Computed values

* In8PAs7 (R3): DFT-PBE theoretical ε(lowest unoccupied) − ε(highest occupied) 0.000 eV
* Sb₂Se₃ (Pnma, no. 62), neutral selenium on the antimony site (6-fold site), 40-atom host supercell: HSEsol theoretical ε(lowest unoccupied) − ε(highest occupied) 0.000 eV